| compound | system | theory | remark | result |
|---|---|---|---|---|
| Ti-for-Si substitution near the SiO₂/Si₃N₄ interface | d = 1.1 Å from interface 2 into a-SiO₂, first shell 1 N / 3 O | HSE | one site in one model; this method missed its lab check | vertical defect level above the valence band edge of amorphous Si₃N₄, charge state 0 to -1 3.91 eV; Franck-Condon shift in the final state of the 0 → -1 charge transition 1.11 eV; vertical defect level above the valence band edge of amorphous Si₃N₄, charge state -1 to 0 1.71 eV; Franck-Condon shift in the final state of the -1 → 0 charge transition 1.08 eV; mass-weighted displacement ΔQ between charge states 0 and -1 2.1 amu^½ Å |
| oxygen vacancy, amorphous InGaZnO₄, 270 K/ps cooling | average over sites | HISS + transition-state theory with r2SCAN prefactors | a learned potential made the glass; not checked against measurements; in r2SCAN it would probably ionise first at most sites; a larger cell would probably lower r2SCAN's barrier at most sites | lg(k/s⁻¹) of lowest-barrier vacancy hopping at 100 °C in charge state 0 -11.9; lg(k/s⁻¹) of lowest-barrier vacancy hopping at 250 °C in charge state 0 -4.5; lg(k/s⁻¹) of lowest-barrier vacancy hopping at 400 °C in charge state 0 -0.4 |
| clean IrO₂(110) with adsorbed PH₃ | coverage 0.83 × 10¹⁴ cm⁻², molecular state | RPBE | the same calculation in r2SCAN+rVV10 missed its lab check; the thin slab distorts; at best metastable, as a reacted form is lower in r2SCAN+rVV10 | adsorption energy E_ads (negative = exothermic) -1.78 eV |
| clean Si₀.₅Ge₀.₅(100)-p(2×2) with buckled dimers | C atom (bonded to 2 H and C, and to Ge of the surface) of intact adsorbed C2H4, adsorbed at an areal density of 0.82/nm² | r2SCAN ΔSCF on r2SCAN+rVV10 geometries | not checked against measurements; one random arrangement of the alloy | C 1s core-level shift with respect to C bound to 2 H and another C in gaseous C₂H₄ -2.05 eV; initial-state C 1s binding energy shift with respect to C bound to 2 H and another C in gaseous C₂H₄ 0.88 eV; relaxation contribution to the C 1s chemical shift, referenced to carbon bonded to 2 H and one C in the free C₂H₄ molecule -2.93 eV |
| outward hopping of N at the Al termination of Al₃Ti(110) | N coverage 1.4 nm⁻², lowest-energy subsurface site (depth ≤ 2.15 Å) → lowest-energy adsorption site | RPBE on rescaled rev-vdW-DF2 geometries | not checked against measurements | overall electronic energy barrier (w/o ZPVE) 0.94 eV |
| Al2O3 on GaN(0001) | N atom (bonded to 3 Ga at 1.87 to 1.90 Å; 2.0 Å from the defect's centre; 4.1 Å into the GaN from the interface at the Ga face (0001) of GaN) at a Ga vacancy (charge +3; 3.4 Å into the GaN from the interface at the Ga face (0001) of GaN) in a stack | HSE06 ΔSCF | atoms' shifts narrowly missed their lab check; one small model of the interface; the glass has partly ordered; includes a wider rearrangement of the stack; atoms move off their sites | N 1s XPS chemical shift relative to the average binding energy inside defect-free GaN -0.76 eV |
| diffusion of hafnium in bulk rhodium | - | GGA-PBEsol | the same calculation in r2SCAN missed its lab check | Ea (diffusion, incl. any defect formation) 3.87 eV |
| interstitial H in amorphous In-Ti oxide (In:Ti = 5:1) | charge -1, with H bonded to In at 1.82 Å, In at 1.92 Å, and 2.35 Å from the nearest O | r²SCAN | a learned potential made the glass; this method's wavenumbers just missed their lab check | ω_max of H (harmonic) 1614 cm^-1; Bader charge of H -0.41 e |
| Sc in place of one Ir atom in the top plane of the stepped Ir(211) surface | - | rev-vdW-DF2 | run without spin, though it may be magnetic | vertical position of Sc above the clean surface's outermost atoms 0.27 angstrom; shift of Sc from its lattice site 0.33 angstrom; d_min(Sc–Ir) 2.72 angstrom; Bader charge on Sc 1.49 e; maximum relaxation distance of any host atom 0.09 angstrom |
| OH-terminated amorphous SiO₂ (4.1 OH nm⁻²) | surface Si atom (bonded to 3 O, and to O of the adsorbate; 1.6 Å below the adsorbate-free surface's top heavy atom) beside reacted Hf(OiPr)4 (split into C9H21HfO3 (on O) and C3H7O (on Si)), adsorbed at an areal density of 0.34/nm² | HSE06 ΔSCF on r2SCAN+rVV10 geometries | its lab check passed, but had no case like this; one small patch, and a learned potential made the glass; the surface is metastable, as it has a lower form; other products may be lower | Si 2p3/2 binding energy (referenced to the vacuum level of the adsorbate-free surface, calibrated to one measured line) 108.86 eV; ΔBE(Si 2p3/2) vs. the substrate peak -0.05 eV |
| hydroxylated w-ZnO(0001) with a bridging OH coverage of 5.6 nm⁻² | O atom (in CH3O; bonded to C, and to 3 Zn of the surface) of the adsorbed product of the step OH* + MeOH → OMe* + H2O, adsorbed at an areal density of 0.92/nm² | HSE06 ΔSCF on r2SCAN+rVV10 geometries | not checked against measurements; the slab has an unscreened polarization field; the product may have lower forms | shift in oxygen 1s binding energy from that of oxygen bonded to hydrogen and carbon in methanol vapour -4.80 eV |
| the reactant complex of the gas-phase protolysis MoOF4 + (CH3)3CNH2 → MoO((CH3)3CNH)F3 + HF | singlet | ωB97X-D3(BJ) | - | length of the Mo–F bond that is cleaved in the reaction 1.85 angstrom; Mo-F MBO (bond broken on reaction) 0.90; length of the H–N bond that is cleaved in the reaction 1.02 angstrom; H-N MBO (bond broken on reaction) 0.96; Mo–N distance (bond formed in the reaction) 2.42 angstrom; Mo-N MBO (bond formed on reaction) 0.36 |